{"compound": "hexagonal V₂STe₂", "space_group": "P-6m2", "system": "sheared by +5.4% between the [1-100] and [11-20] axes", "method": "r2SCAN+rVV10", "spin polarisation of the electronic states near the Fermi level [%]": 60.02, "largest single-site spin moment (m_max) [μB]": 1.968}
{"compound": "cubic LiPbTiH₆", "space_group": "F-43m", "system": "(001) plane strained biaxially by -2%", "method": "PBE", "remark": "doubtful", "spin polarisation of the electronic states near the Fermi level [%]": 56.70}
{"compound": "hexagonal La₂MoN₂O₂", "space_group": "P-6m2", "system": "at a pressure of 6 GPa", "method": "LAK", "remark": "doubtful", "spin polarisation of the electronic states near the Fermi level [%]": 10.78}
{"compound": "orthorhombic HfVTi₂O₈", "space_group": "Cmm2", "method": "optB86b-vdW", "remark": "doubtful", "spin polarisation of the electronic states near the Fermi level [%]": 91.60}
{"compound": "rhombohedral CdCuO₂", "space_group": "R3m", "method": "PBE", "remark": "doubtful", "spin polarisation of the electronic states near the Fermi level [%]": -37.61}
{"compound": "trigonal TiSi₂C₂Sn", "space_group": "P3m1", "system": "at a pressure of 2 GPa", "method": "vdW-DF", "remark": "doubtful", "spin polarisation of the electronic states near the Fermi level [%]": 25.29}
{"compound": "MoReSe4", "space_group": "P-6m2", "method": "r2SCAN", "spin polarisation of the electronic states near the Fermi level [%]": 90.19}
{"compound": "tetragonal Ba₂VRuO₆", "space_group": "P4/mmm", "system": "sheared by +2.4% between the [100] and [001] axes", "method": "LDA", "remark": "doubtful", "spin polarisation of the electronic states near the Fermi level [%]": 3.00}